DFT results

adsorbed HCHO on Ru(0001) bearing 0.6 preadsorbed 4-isopropyltoluene (p-cymene) molecules per nm², 1.59 nm² cell, cymene: p-cymene by rev-vdW-DF2 -> shortest C–Ru bond length between adsorbate and surface 2.12 angstrom, shortest O–Ru bond length between adsorbate and surface 2.17 angstrom, d(C–H) in the adsorbate 1.10 angstrom, d(C–O) in the adsorbate 1.41 angstrom